compound & space group & system & theory & minimum optical phonon frequency ω$_{min}$ at the Γ point (imaginary modes negative) [cm⁻¹] \\
\hline
ordered Si$_{0.5}$Ge$_{0.5}$ & Imm2 & -0.8% biaxial strain in the (001) plane & r2SCAN meta-GGA & 107.4 \\
Ge$_2$Nb$_3$SiW$_3$ & P-62m & - & DFT (PBEsol) & 103.5 \\
rock-salt zirconium(IV) carbide & - & -2% uniaxial strain along [111] & r2SCAN meta-GGA & 398.9 \\
CoAsO4 & C2/m & -1.2% biaxial strain in the (100) plane & HSE06+D3(BJ) & 253.9 \\
CuInGeTe3Se & P1 & - & PET-OMAD-S (machine-learned potential) & 50.59 \\
Cu$_2$HfS$_4$Zn & I-42m & -0.8% biaxial strain in the (001) plane & DFT (PBEsol) & 59.63 \\
VGeAs & I4mm & - & DFT (PBEsol) & 169.2 \\
trigonal GST147 & - & +2.4% uniaxial strain along [1-100] & DFT-LDA & 15.67 \\